DFT results

At the r²SCAN+rVV10 shifted to the HSE06 gap level, cubic K2TeBr6 (space group Fm-3m) shows a refractive index at long wavelengths of 2.20, an electronic permittivity of 4.85, a refractive index at 589 nm of 2.43, an onset of direct absorption at 1 per μm of 2.73 eV, a theoretical onset above band gap of 0.36 eV and an onset of direct absorption at 10 per μm of 2.86 eV.
At the r²SCAN+rVV10 shifted to the HSE06 gap level, GdSbBr₆ (space group C2) shows a refractive index at long wavelengths of 2.07, an electronic permittivity of 4.28, a refractive index at 589 nm of 2.15, a birefringence at long wavelengths of 0.056, a birefringence at 589 nm of 0.066 and a Abbe number of 17.
According to r²SCAN+rVV10 shifted to the HSE06 gap, Rb₃K₅Cl₈ (space group R3̄m) has a refractive index at long wavelengths of 1.54, an electronic permittivity of 2.39, a refractive index at 589 nm of 1.56, a birefringence at long wavelengths of 0.000, a birefringence at 589 nm of 0.000 and a Abbe number of 51.
At the r²SCAN shifted to the HSE06 gap+SOC level, CsBiCdTe3 (space group Cmcm) shows a refractive index at long wavelengths of 3.44, an electronic permittivity of 11.8, a refractive index at 589 nm of 3.49, a birefringence at long wavelengths of 0.786, a birefringence at 589 nm of 1.157 and an onset of direct absorption at 1 per μm of 1.05 eV.
At the r²SCAN+U shifted to the HSE06 gap level, FrRa₂Co₂F₉ (space group R3m) shows a refractive index at long wavelengths of 1.61, an electronic permittivity of 2.59, a refractive index at 589 nm of 1.62, a birefringence at long wavelengths of 0.009, a birefringence at 589 nm of 0.009 and a Abbe number of 79.
According to r²SCAN+rVV10 shifted to the HSE06 gap, K₆IBr₅ (space group C2/m) has a refractive index at long wavelengths of 1.63, an electronic permittivity of 2.67, a refractive index at 589 nm of 1.66, a birefringence at long wavelengths of 0.000, a birefringence at 589 nm of 0.000 and a Abbe number of 35.
At the r²SCAN shifted to the HSE06 gap level, TiMnRhSi (space group F4̄3m) shows a refractive index at long wavelengths of 4.47, an electronic permittivity of 20.0, a refractive index at 589 nm of 5.63, an onset of direct absorption at 1 per μm of 1.78 eV, a theoretical onset above band gap of 0.43 eV and an onset of direct absorption at 10 per μm of 2.21 eV.
According to r²SCAN+rVV10 shifted to the HSE06 gap, C₁₃H₁₆N₂O₃Pd (space group P1̄) has a refractive index at long wavelengths of 1.79, an electronic permittivity of 3.22, a refractive index at 589 nm of 1.84, a birefringence at long wavelengths of 0.342, a birefringence at 589 nm of 0.385 and a Abbe number of 24.
According to r²SCAN+rVV10 shifted to the HSE06 gap, LiCe2I6 (space group P-1) has a refractive index at long wavelengths of 2.29, an electronic permittivity of 5.24, a refractive index at 589 nm of 1.99, a birefringence at long wavelengths of 0.522, a birefringence at 589 nm of 0.274 and an onset of direct absorption at 1 per μm of 0.95 eV.
At the r²SCAN shifted to the HSE06 gap level, La₂V₂N₅ (space group P1) shows a refractive index at long wavelengths of 3.28, an electronic permittivity of 10.8, a refractive index at 589 nm of 3.16, a birefringence at long wavelengths of 0.117, a birefringence at 589 nm of 0.208 and an onset of direct absorption at 1 per μm of 1.47 eV.
At the r²SCAN shifted to the HSE06 gap level, YCmV₂O₈ (space group I4̄m2) shows a refractive index at long wavelengths of 2.04, an electronic permittivity of 4.15, a refractive index at 589 nm of 2.09, a birefringence at long wavelengths of 0.150, a birefringence at 589 nm of 0.161 and a Abbe number of 29.
According to r²SCAN+U shifted to the HSE06 gap, MgMnAs₂O₇ (space group P2₁/c) has a refractive index at long wavelengths of 1.76, an electronic permittivity of 3.10, a refractive index at 589 nm of 1.78, a birefringence at long wavelengths of 0.027, a birefringence at 589 nm of 0.027 and a Abbe number of 44.
At the r²SCAN shifted to the HSE06 gap level, Li₂Mg₂(SO₄)₃ (space group Pbcn) shows a refractive index at long wavelengths of 1.54, an electronic permittivity of 2.36, a refractive index at 589 nm of 1.55, a birefringence at long wavelengths of 0.006, a birefringence at 589 nm of 0.006 and a Abbe number of 91.
According to r²SCAN shifted to the HSE06 gap, Rb₃GeF₇ (space group R3̄m) has a refractive index at long wavelengths of 1.41, an electronic permittivity of 1.99, a refractive index at 589 nm of 1.42, a birefringence at long wavelengths of 0.004, a birefringence at 589 nm of 0.005 and a Abbe number of 100.
At the r²SCAN shifted to the HSE06 gap level, Pb₄Zr₂Sb₂O₁₃ (space group Imm2) shows a refractive index at long wavelengths of 2.20, an electronic permittivity of 4.85, a refractive index at 589 nm of 2.28, a birefringence at long wavelengths of 0.002, a birefringence at 589 nm of 0.003 and an onset of direct absorption at 1 per μm of 3.58 eV.
At the r²SCAN+U shifted to the HSE06 gap level, Mg₂MnF₆ (space group P3̄1m) shows a refractive index at long wavelengths of 1.42, an electronic permittivity of 2.02, a refractive index at 589 nm of 1.43, a birefringence at long wavelengths of 0.011, a birefringence at 589 nm of 0.011 and a Abbe number of 100.
At the r²SCAN+U+rVV10 shifted to the HSE06 gap level, C₄H₆Mn₂O₆ (space group P2₁/c) shows a refractive index at long wavelengths of 1.67, an electronic permittivity of 2.78, a refractive index at 589 nm of 1.69, a birefringence at long wavelengths of 0.129, a birefringence at 589 nm of 0.138 and a Abbe number of 43.
At the r²SCAN shifted to the HSE06 gap+SOC level, TlBiBr₄ (space group C2/c) shows a refractive index at long wavelengths of 2.26, an electronic permittivity of 5.10, a refractive index at 589 nm of 2.47, a birefringence at long wavelengths of 0.107, a birefringence at 589 nm of 0.149 and an onset of direct absorption at 1 per μm of 2.72 eV.
At the r²SCAN+rVV10 shifted to the HSE06 gap level, Rb₄Dy₃NpS₈ (space group R3̄m) shows a refractive index at long wavelengths of 2.19, an electronic permittivity of 4.80, a refractive index at 589 nm of 2.41, a birefringence at long wavelengths of 0.177, a birefringence at 589 nm of 0.372 and an onset of direct absorption at 1 per μm of 1.88 eV.
At the r²SCAN+rVV10 shifted to the HSE06 gap level, C₁₈H₄₂B₂₀ (space group P1̄) shows a refractive index at long wavelengths of 1.72, an electronic permittivity of 2.97, a refractive index at 589 nm of 1.75, a birefringence at long wavelengths of 0.145, a birefringence at 589 nm of 0.163 and a Abbe number of 40.
At the r²SCAN+U shifted to the HSE06 gap level, Ba₂YCu₂CoO₇ (space group Pmmm) shows a refractive index at long wavelengths of 2.51, an electronic permittivity of 6.30, a refractive index at 589 nm of 3.16, a birefringence at long wavelengths of 0.276, a birefringence at 589 nm of 0.544 and an onset of direct absorption at 1 per μm of 1.96 eV.
According to r²SCAN shifted to the HSE06 gap, Na₂LiSc₃Se₆ (space group C2/m) has a refractive index at long wavelengths of 2.52, an electronic permittivity of 6.33, a refractive index at 589 nm of 2.75, a birefringence at long wavelengths of 0.199, a birefringence at 589 nm of 0.312 and an onset of direct absorption at 1 per μm of 2.90 eV.
According to r²SCAN shifted to the HSE06 gap, TbP5O14 (space group P21/c) has a refractive index at long wavelengths of 1.61, an electronic permittivity of 2.60, a refractive index at 589 nm of 1.62, a birefringence at long wavelengths of 0.023, a birefringence at 589 nm of 0.024 and a Abbe number of 81.
According to r²SCAN+rVV10 shifted to the HSE06 gap, PrICl₂ (space group P2₁/m) has a refractive index at long wavelengths of 2.11, an electronic permittivity of 4.45, a refractive index at 589 nm of 2.18, a birefringence at long wavelengths of 0.078, a birefringence at 589 nm of 0.096 and a Abbe number of 22.